DFT results

| crystal | symmetry | system | theory | remark | result | measured |
|---|---|---|---|---|---|---|
| BaSrCuO3 | Imm2, orthorhombic | -1.5% biaxial strain in the (001) plane | PBEsol | - | lattice parameter a 3.606 angstrom; lattice parameter b 3.968 angstrom; length of lattice vector c 12.88 angstrom; crystallographic density Dx 6.064 g/cc; average distance from each atom to its closest neighbor 2.155 angstrom; shortest O nearest-neighbour distance 1.912 angstrom | - |
| TiRuO4 | P21/c | at 5 GPa | PBEsol | - | lattice parameter a 4.815 angstrom; lattice parameter b 4.801 angstrom; length of lattice vector c 4.844 angstrom; crystallographic density Dx 6.316 g/cc; average distance from each atom to its closest neighbor 1.955 angstrom; shortest Ti nearest-neighbour distance 1.955 angstrom | - |
| Lu2CrAl8 | P4/mmm, tetragonal | - | PBE | - | lattice parameter a 4.214 angstrom; length of lattice vector c 11.28 angstrom | - |
| TaWMo | Fmm2, orthorhombic | -0.8% biaxial strain in the (001) plane | LDA | - | lattice parameter a 3.137 angstrom; lattice parameter b 4.473 angstrom; length of lattice vector c 13.46 angstrom; crystallographic density Dx 16.20 g/cc; average distance from each atom to its closest neighbor 2.701 angstrom; shortest W nearest-neighbour distance 2.685 angstrom | - |
| MgNiCr4O8 | F-43m, cubic | - | PBEsol | doubtful | lattice parameter a 8.274 angstrom; crystallographic density Dx 4.913 g/cc; average distance from each atom to its closest neighbor 1.967 angstrom | - |
| Ti3MoSi3Ge | Pmm2, orthorhombic | +2.4% biaxial strain in the (100) plane | r2SCAN | - | lattice parameter a 3.456 angstrom; lattice parameter b 4.568 angstrom; length of lattice vector c 7.678 angstrom; crystallographic density Dx 5.431 g/cc; average distance from each atom to its closest neighbor 2.568 angstrom; shortest Mo nearest-neighbour distance 2.577 angstrom | - |
| Ge2Si3C3Sn2 | P3m1, trigonal | - | rVV10 | - | lattice parameter a 3.317 angstrom; length of lattice vector c 18.10 angstrom; crystallographic density Dx 4.843 g/cc; average distance from each atom to its closest neighbor 2.135 angstrom | - |
| Ag2Cu2Al | Immm, orthorhombic | -1.2% biaxial strain in the (100) plane | r2SCAN | - | lattice parameter a 2.859 angstrom; lattice parameter b 3.634 angstrom; length of lattice vector c 13.79 angstrom; crystallographic density Dx 8.574 g/cc; average distance from each atom to its closest neighbor 2.637 angstrom; shortest Al nearest-neighbour distance 2.722 angstrom | - |
| TiMo3C4 | C2/m, monoclinic | -1% biaxial strain in the (001) plane | PBEsol | - | lattice parameter a 10.08 angstrom; lattice parameter b 3.004 angstrom; length of lattice vector c 5.320 angstrom; crystallographic density Dx 8.051 g/cc; average distance from each atom to its closest neighbor 2.129 angstrom; shortest Mo nearest-neighbour distance 2.127 angstrom | - |
| dinickel germanide | P63/mmc, hexagonal | at 1.5 GPa | r2SCAN | - | lattice parameter a 3.972 angstrom; length of lattice vector c 5.019 angstrom; crystallographic density Dx 9.204 g/cc; average distance from each atom to its closest neighbor 2.365 angstrom; shortest Ni nearest-neighbour distance 2.293 angstrom; longest Ni–neighbour distance in the first coordination sphere 2.614 angstrom | Ni2Ge (NiAs type, P63/mmc) at ambient pressure: a = 3.95, c = 5.04 Å |
| ordered Zr0.5Ti0.5Si2 | Amm2, orthorhombic | - | PBE | - | lattice parameter a 3.628 angstrom; lattice parameter b 3.623 angstrom; length of lattice vector c 14.23 angstrom; crystallographic density Dx 4.464 g/cc; average distance from each atom to its closest neighbor 2.544 angstrom; shortest Ti nearest-neighbour distance 2.622 angstrom | - |
| VW4Si10 | I4/mmm, tetragonal | - | PBE | - | lattice parameter a 3.210 angstrom; length of lattice vector c 39.28 angstrom; crystallographic density Dx 8.754 g/cc; average distance from each atom to its closest neighbor 2.584 angstrom; shortest W nearest-neighbour distance 2.609 angstrom; longest W–neighbour distance in the first coordination sphere 2.669 angstrom | - |
| Sc5InAlN7 | Cm, monoclinic | -2.4% biaxial strain in the (001) plane | r2SCAN | - | lattice parameter a 13.47 angstrom; lattice parameter b 3.095 angstrom; length of lattice vector c 7.817 angstrom; crystallographic density Dx 5.093 g/cc; average distance from each atom to its closest neighbor 2.155 angstrom; shortest Al nearest-neighbour distance 2.113 angstrom | - |
| ZrMoGeSi3 | Amm2, orthorhombic | - | PBEsol | - | lattice parameter a 4.646 angstrom; lattice parameter b 4.692 angstrom; length of lattice vector c 8.294 angstrom; crystallographic density Dx 6.320 g/cc; average distance from each atom to its closest neighbor 2.692 angstrom; shortest Mo nearest-neighbour distance 2.696 angstrom | - |
| HfCoSi4 | Amm2 | at 4 GPa | PBE | - | lattice parameter a 3.643 angstrom; lattice parameter b 3.542 angstrom; length of lattice vector c 12.82 angstrom; crystallographic density Dx 7.022 g/cc; average distance from each atom to its closest neighbor 2.454 angstrom; mean bond length between the Co site and its 10 nearest neighbours 2.517 angstrom | - |
| InGaPAs | Cm | -0.75% biaxial strain in the (001) plane | PBE | - | lattice parameter a 13.59 angstrom; lattice parameter b 4.095 angstrom; length of lattice vector c 7.214 angstrom; crystallographic density Dx 4.871 g/cc; average distance from each atom to its closest neighbor 2.464 angstrom; shortest As nearest-neighbour distance 2.454 angstrom | - |
| titanium(IV) oxide | Pnma, orthorhombic | +3% biaxial strain in the (010) plane | PBEsol | - | lattice parameter a 6.091 angstrom; lattice parameter b 3.631 angstrom; length of lattice vector c 9.300 angstrom; crystallographic density Dx 2.579 g/cc; average distance from each atom to its closest neighbor 1.836 angstrom; shortest O nearest-neighbour distance 1.795 angstrom | unstrained TiO2 (rutile, P42/mnm): density 4.3 g/cm³ (298 K) |
| In2Ga2AsSb3 | Imm2 | at 0.5 GPa | r2SCAN | - | lattice parameter a 5.481 angstrom; lattice parameter b 5.511 angstrom; length of lattice vector c 13.97 angstrom; crystallographic density Dx 6.371 g/cc; average distance from each atom to its closest neighbor 2.713 angstrom | - |
| ordered Si0.5Ge0.5 | Pmma, orthorhombic | - | PBE | - | lattice parameter a 3.956 angstrom; lattice parameter b 3.962 angstrom; length of lattice vector c 5.597 angstrom; crystallographic density Dx 3.812 g/cc; average distance from each atom to its closest neighbor 2.405 angstrom; smallest separation between any silicon atom and another atom 2.385 angstrom | - |
| CoPt2Ni3 | Cm, monoclinic | +1.6% biaxial strain in the (100) plane | PBEsol | - | lattice parameter a 10.86 angstrom; lattice parameter b 2.677 angstrom; length of lattice vector c 5.224 angstrom; crystallographic density Dx 14.03 g/cc; average distance from each atom to its closest neighbor 2.522 angstrom; shortest Pt nearest-neighbour distance 2.521 angstrom | - |
| HfZrTiN3 | C2 | - | PBEsol | - | lattice parameter a 5.435 angstrom; lattice parameter b 9.407 angstrom; length of lattice vector c 3.135 angstrom; crystallographic density Dx 9.116 g/cc; average distance from each atom to its closest neighbor 2.189 angstrom | - |
| ordered In0.6Ga0.4P0.8As0.2 | Imm2, orthorhombic | - | PBEsol | - | lattice parameter a 4.049 angstrom; lattice parameter b 4.060 angstrom; length of lattice vector c 28.84 angstrom; crystallographic density Dx 4.782 g/cc; average distance from each atom to its closest neighbor 2.456 angstrom | - |
| Sc3Fe4Ge2Si2 | Immm, orthorhombic | - | PBE | - | lattice parameter a 3.902 angstrom; lattice parameter b 6.646 angstrom; length of lattice vector c 12.79 angstrom | - |
| barium magnesium niobium oxide | P-3m1, trigonal | - | r2SCAN | - | lattice parameter a 5.782 angstrom; length of lattice vector c 7.096 angstrom; crystallographic density Dx 6.192 g/cc; average distance from each atom to its closest neighbor 2.165 angstrom; shortest Nb nearest-neighbour distance 1.925 angstrom; longest Nb–neighbour distance in the first coordination sphere 2.098 angstrom | a = 5.776, c = 7.089 Å (hexagonal perovskite, ceramic, 298 K), density 6.236 g/cm³ (1:2 ordered hexagonal perovskite, theoretical density from lattice parameters) |